Calculated properties

* RuNi (101̄0) surface [R3̄m, rhombohedral], film 4.5 angstroms in thickness: SevenNet-0 (machine-learned potential) surface energy per unit area 2.1 J/m2